At the r²SCAN+rVV10 shifted to the HSE06 gap level, Cs$_{3}$Ho$_{2}$YS$_{6}$ [C2/m] shows a long-wavelength index of refraction of 2.17, an electronic dielectric constant of 4.72, an index of refraction n for 589 nm light of 2.27, a birefringence Δn at long wavelengths of 0.051, a double refraction for 589 nm light of 0.064 and an Abbe's number of 16.
According to r²SCAN+U+rVV10 shifted to the HSE06 gap, (H$_{3}$O)Fe(AsF$_{6}$)$_{2}$F [Pnma] has a long-wavelength index of refraction of 1.45, an electronic dielectric constant of 2.12, an index of refraction n for 589 nm light of 1.46, a birefringence Δn at long wavelengths of 0.018, a double refraction for 589 nm light of 0.019 and an Abbe's number of 73.
At the r²SCAN shifted to the HSE06 gap level, Ca2MoN3 [P-1] shows a long-wavelength index of refraction of 2.56, an electronic dielectric constant of 6.54, an index of refraction n for 589 nm light of 2.87, a birefringence Δn at long wavelengths of 0.290, a double refraction for 589 nm light of 0.292 and a photon energy at which the direct absorption coefficient reaches 1 μm⁻¹ of 2.04 eV.
According to r²SCAN shifted to the HSE06 gap, NaLi$_{2}$PSe$_{4}$ [I$\bar{4}$2m] has a long-wavelength index of refraction of 2.23, an electronic dielectric constant of 4.98, an index of refraction n for 589 nm light of 2.35, a birefringence Δn at long wavelengths of 0.059, a double refraction for 589 nm light of 0.071 and a photon energy at which the direct absorption coefficient reaches 1 μm⁻¹ of 3.26 eV.
According to r²SCAN shifted to the HSE06 gap, scandium orthovanadate [Cmcm] has a long-wavelength index of refraction of 2.05, an electronic dielectric constant of 4.19, an index of refraction n for 589 nm light of 2.10, a birefringence Δn at long wavelengths of 0.084, a double refraction for 589 nm light of 0.083 and an Abbe's number of 25.
At the r²SCAN shifted to the HSE06 gap level, LuBiO$_{3}$ [R3c] shows a long-wavelength index of refraction of 2.21, an electronic dielectric constant of 4.87, an index of refraction n for 589 nm light of 2.28, a birefringence Δn at long wavelengths of 0.021, a double refraction for 589 nm light of 0.027 and an Abbe's number of 23.
According to r²SCAN shifted to the HSE06 gap, Mg$_{2}$SeS [R$\bar{3}$m] has a long-wavelength index of refraction of 2.32, an electronic dielectric constant of 5.39, an index of refraction n for 589 nm light of 2.41, a birefringence Δn at long wavelengths of 0.002, a double refraction for 589 nm light of 0.003 and an Abbe's number of 21.
At the r²SCAN+rVV10 shifted to the HSE06 gap level, cesium dichloroiodate [R$\bar{3}$m] shows a long-wavelength index of refraction of 1.65, an electronic dielectric constant of 2.74, an index of refraction n for 589 nm light of 1.70, a birefringence Δn at long wavelengths of 0.472, a double refraction for 589 nm light of 0.551 and a photon energy at which the direct absorption coefficient reaches 1 μm⁻¹ of 3.95 eV.
According to r²SCAN shifted to the HSE06 gap, FeSi$_{4}$As$_{4}$ [P1] has a long-wavelength index of refraction of 3.80, an electronic dielectric constant of 14.4, an index of refraction n for 589 nm light of 4.67, a birefringence Δn at long wavelengths of 0.206, a double refraction for 589 nm light of 0.440 and a photon energy at which the direct absorption coefficient reaches 1 μm⁻¹ of 1.92 eV.
At the r²SCAN+rVV10 shifted to the HSE06 gap level, TbFe(CN)$_{6}$·4H$_{2}$O [Cmcm] shows a long-wavelength index of refraction of 1.65, an electronic dielectric constant of 2.74, an index of refraction n for 589 nm light of 1.68, a birefringence Δn at long wavelengths of 0.017, a double refraction for 589 nm light of 0.023 and an Abbe's number of 31.
At the r²SCAN+rVV10 shifted to the HSE06 gap level, γ-caesium lead triiodide [Pnma] shows a long-wavelength index of refraction of 2.26, an electronic dielectric constant of 5.09, an index of refraction n for 589 nm light of 2.51, a birefringence Δn at long wavelengths of 0.066, a double refraction for 589 nm light of 0.118 and a photon energy at which the direct absorption coefficient reaches 1 μm⁻¹ of 2.40 eV. As measured, CsPbI3 (phase not stated) has a refractive index of 2.46 (at 435 nm).
According to r²SCAN+rVV10 shifted to the HSE06 gap, HgInAlTe$_{2}$Se$_{2}$ [P1] has a long-wavelength index of refraction of 2.83, an electronic dielectric constant of 8.02, an index of refraction n for 589 nm light of 3.32, a birefringence Δn at long wavelengths of 0.123, a double refraction for 589 nm light of 0.157 and a photon energy at which the direct absorption coefficient reaches 1 μm⁻¹ of 1.81 eV.
According to r²SCAN shifted to the HSE06 gap with spin–orbit coupling, YbTaF$_{7}$ [P2$_{1}$/m] has a long-wavelength index of refraction of 2.43, an electronic dielectric constant of 5.92, an index of refraction n for 589 nm light of 0.00, a birefringence Δn at long wavelengths of 0.225, a double refraction for 589 nm light of 0.000 and a photon energy at which the direct absorption coefficient reaches 1 μm⁻¹ of 1.37 eV.
According to r²SCAN shifted to the HSE06 gap, CsPbAsO$_{4}$ [P2$_{1}$/m] has a long-wavelength index of refraction of 1.78, an electronic dielectric constant of 3.18, an index of refraction n for 589 nm light of 1.82, a birefringence Δn at long wavelengths of 0.029, a double refraction for 589 nm light of 0.035 and an Abbe's number of 31.
According to r²SCAN shifted to the HSE06 gap with spin–orbit coupling, Bi$_{3}$AlS$_{6}$ [Cmc2$_{1}$] has a long-wavelength index of refraction of 3.40, an electronic dielectric constant of 11.5, an index of refraction n for 589 nm light of 4.51, a birefringence Δn at long wavelengths of 0.079, a double refraction for 589 nm light of 0.127 and a photon energy at which the direct absorption coefficient reaches 1 μm⁻¹ of 1.72 eV.
At the r²SCAN+rVV10 shifted to the HSE06 gap level, C$_{8}$H$_{8}$Cl$_{2}$N$_{4}$Zn [Ccce] shows a long-wavelength index of refraction of 1.75, an electronic dielectric constant of 3.07, an index of refraction n for 589 nm light of 1.79, a birefringence Δn at long wavelengths of 0.018, a double refraction for 589 nm light of 0.014 and an Abbe's number of 24.